Calculated properties

Compound & System & Functional & Remark & Result \\
\hline
clean InAs(001)-β2(2×4) & reaction Sb(CH3)3(g) → Sb(CH3)2* + CH3* (dissociative adsorption) at the two atoms of one dimer (bare As and bare As), for a top dimer in a 2.96 nm² periodic cell & r²SCAN+rVV10 & the adsorbed state is at another site & change in the pre-reaction adsorption energy on including ZPE 0.04 eV \\
otherwise clean GaP(001) with the 2×4 mixed-dimer reconstruction & reaction AsH3(g) + Cl* → AsH2* + HCl(g) (exchange with a surface group; the molecule's H atom bonds to the surface group's Cl atom, and the rest of the molecule stays on the surface) at a surface Ga atom, with H bonded to a neighboring P, cell area 2.36 nm² & r²SCAN+rVV10 & includes a rearrangement of the surface; that state lies past the path's highest saddle & vibrational zero-point contribution to the adsorption energy ΔE$_{ads}$ in the pre-reaction complex 0.05 eV \\
bare Ta(110) facet & reaction CoCp(CO)2 → Co(C5H5)(CO)* + CO* (dissociative adsorption), slab model with a 1.23 nm² lateral cell & r²SCAN+rVV10 & - & change in the pre-reaction adsorption energy on including ZPE -0.05 eV; ZPE(product) − ZPE(separated reactants) -0.06 eV \\
bare Ir(111) facet & reaction RuCp2 → C10H9Ru* + H* (dissociative adsorption), slab model with a 1.02 nm² lateral cell & r²SCAN+rVV10 & - & change in the pre-reaction adsorption energy on including ZPE -0.01 eV; ZPE(product) − ZPE(separated reactants) -0.18 eV \\
CuCl(110) & ligand transfer Cl* + Htfac → tfac* + HCl (tfac = trifluoroacetylacetonate), which hands tfac to a top Cu atom (originally bonded to 3 Cl), periodic surface cell, 1.60 nm² in area & r²SCAN+rVV10 & the whole slab distorted, so it may not be the real surface & ZPE contribution to the adsorption energy of the unreacted adsorbed state 0.01 eV; zero-point contribution to the reaction energy with reactants and products both at infinite separation -0.16 eV \\
otherwise adsorbate-free AlSb(110) surface & reaction H2(g) + Cl* → H* + HCl(g) (exchange with a surface group; the molecule's H atom bonds to the surface group's Cl atom, and the rest of the molecule stays on the surface) at a surface Al atom, neighbouring Sb site occupied by H, cell area 1.61 nm² & r²SCAN+rVV10 & that state lies past the path's highest saddle & change in the pre-reaction adsorption energy on including ZPE 0.06 eV \\
alpha-cristobalite SiO$_{2}$ (101) surface, single silanol coverage 4.9 /nm² & reaction O-BEt2* + O3 → O-BEt(OOOEt)* (oxidant's insertion; following O-H* + BEt3 → O-BEt2* + C2H6; the grafted B is bonded to one O of the surface), slab model with a 1.63 nm² lateral cell & r²SCAN+rVV10 & a state may be no true minimum; an electron probably moves on adsorption; the surface has already gained unpaired spins & change in the pre-reaction adsorption energy on including ZPE -0.01 eV \\
adatom-reconstructed clean Ge(111)-2×2 & reaction AsCl3(g) → AsCl2* + Cl* (dissociative adsorption; AsCl2 goes to the Ge rest atom and Cl to the Ge adatom) at an adatom and the nearest rest atom (bare Ge and bare Ge), slab model with a 1.66 nm² lateral cell & r²SCAN+rVV10 & - & change in the pre-reaction adsorption energy on including ZPE 0.00 eV; ZPE(product) − ZPE(separated reactants) 0.03 eV \\
dimer-reconstructed Si(100)-(2×1) surface with each dimer atom capped by one H & etch step I(g) → I (on its neighbour Si and a further Si), with the surface's Si-Si parted (the first reaction of I• near the Si-Si back bond of (*Si)2(*SiH)SiI), periodic surface cell, 1.18 nm² in area & r²SCAN+rVV10 & the gas has taken charge in one state, which semilocal DFT tends to put too low; without the halogen atom's spin-orbit coupling & ZPE contribution to the adsorption energy of the unreacted adsorbed state 0 eV \\
hydroxylated monoclinic HfO2(-111), with 2.3 terminal OH and 2.3 bridging OH per nm² & reaction O-Hf(OtBu)3* + H2O → O-Hf(OH)(OtBu)2* + tBuOH (co-reactant's ligand exchange; following O-H* + Hf(OtBu)4 → O-Hf(OtBu)3* + tBuOH; the grafted Hf is bonded to two O of the surface), 1.31 nm² cell & r²SCAN+rVV10 & - & change in the pre-reaction adsorption energy on including ZPE 0.12 eV; ΔE$_{ZPE}$ of the overall reaction, from separated reactants to separated products 0.11 eV \\
hydroxylated rutile-phase SnO$_{2}$(110) bearing 4.7 terminal and 4.7 bridging OH groups per nm² & reaction OH* + N2H4 → NHNH2* + H2O (surface group's replacement), slab model with a 1.29 nm² lateral cell & r²SCAN+rVV10 & sensitive to the slab's thickness & change in the pre-reaction adsorption energy on including ZPE 0.09 eV \\
θ-TaN(0001), with a full layer of NH in the places of the next N & reaction N-H* + InMe3 → N-InMe2* + CH4 (first ligand exchange), 0.89 nm² cell & r²SCAN+rVV10 & its electronic state is in doubt & change in the pre-reaction adsorption energy on including ZPE 0.03 eV; ΔE$_{ZPE}$ of the overall reaction, from separated reactants to separated products -0.01 eV \\
bare Cu(100) & reaction AlMe3 → AlMe2* + Me* (dissociative adsorption), 1.01 nm² cell & r²SCAN+rVV10 & - & change in the pre-reaction adsorption energy on including ZPE 0.01 eV; ZPE(product) − ZPE(separated reactants) -0.01 eV \\
bare silicon (001) wafer surface, 2×1 reconstructed & reaction SiH2Cl2(g) → SiHCl2* + H* (dissociative adsorption; SiHCl2 goes to the Sb atom and H to the Si atom) at the two atoms of one dimer (bare Si and bare Sb), slab model with a 2.36 nm² lateral cell & r²SCAN+rVV10 & a bare dimer is flat rather than buckled in some state & change in the pre-reaction adsorption energy on including ZPE 0.01 eV \\
fluorinated β-Ga2O3(010), with 11.6 F per nm² & ligand transfer F* + AlCl(CH3)2 → CH3* + AlFCl(CH3), which hands CH3 to a top Ga atom (originally bonded to 3 F and 2 O; already with 2 CH3 in place of as many F; already 2.8 Å from its original site), 1.37 nm² cell & r²SCAN+rVV10 & the surface is metastable, as it has a lower form & ZPE contribution to the adsorption energy of the unreacted adsorbed state 0.04 eV \\
fluorinated (0001) surface of α-Al$_{2}$O$_{3}$, with terminal and bridging F at 5.1 and 5.1 nm⁻² respectively & etch step *AlF + *O + HF(g) → *AlF-F + *O-H (HF splitting its H-F bond), at a site with one Al that starts bonded to O at 1.78, O at 1.80, O at 1.88, O at 1.92, O at 1.97 and F at 1.89 Å, 1.37 nm² cell & r²SCAN+rVV10 & - & ZPE(adsorbed reactant state) − ZPE(separated reactants) 0.07 eV \\
otherwise H-covered 3C-SiC(001)-2×1 & reaction N2(g) → N2* (addition to dangling bonds; one N atom bonds to each site) at the two atoms of one dimer (bare Si and bare Si), 1.52 nm² cell & r²SCAN+rVV10 & one of the step's bonds has already formed & change in the pre-reaction adsorption energy on including ZPE 0.06 eV \\
($\bar{1}$11) surface of β-ZrF$_{4}$ & ligand transfer F* + In(CH3)3 → CH3* + InF(CH3)2, which hands CH3 to a top Zr atom (originally bonded to 6 F), periodic surface cell, 1.80 nm² in area & r²SCAN+rVV10 & a ligand has nearly transferred in the adsorbed state & ZPE contribution to the adsorption energy of the unreacted adsorbed state 0.02 eV \\
clean rutile TiO$_{2}$(110) surface & ligand transfer O* + PCl3 → O-PCl2* + Cl*, which hands Cl to a top Ti atom (originally bonded to 5 O), periodic surface cell, 1.15 nm² in area & r²SCAN+rVV10 & its electronic state is in doubt; sensitive to the slab's thickness; the surface has already gained unpaired spins & ZPE contribution to the adsorption energy of the unreacted adsorbed state 0.08 eV \\
LaF3(0001) & ligand transfer F* + SiF2Cl2 → Cl* + SiF3Cl, which hands Cl to a top La atom (originally bonded to 9 F), 1.33 nm² cell & r²SCAN+rVV10 & - & ZPE contribution to the adsorption energy of the unreacted adsorbed state 0.04 eV \\
amorphous Si$_{3}$N$_{4}$ slab bearing 4.3 NH$_{2}$ and 4.3 NH per square nanometer of surface & etch step (*N)SiF3 + HF(g) → *NH + SiF4(g) (HF breaking the last Si-N back bond; once the site has reacted with 2 HF; the site also has a dative bond to *NH2), target Si starting with three Si–F bonds (1.61, 1.61, 1.63 Å) and two Si–N bonds (1.73, 2.15 Å), 1.73 Å bond severed, in-plane cell area 1.16 nm² & r²SCAN+rVV10 & one patch of a glass that a learned potential made; one site of one small amorphous model; the surface is metastable, as it has a lower form & ZPE(adsorbed reactant state) − ZPE(separated reactants) 0.07 eV \\
bare Cu2O(111) & reaction ZnEt2 → ZnEt* + Et* (dissociative adsorption), 1.24 nm² cell & r²SCAN+rVV10 & includes a rearrangement of the surface; the reference surface relaxed to a lower form & vibrational zero-point contribution to the adsorption energy ΔE$_{ads}$ in the pre-reaction complex -0.04 eV \\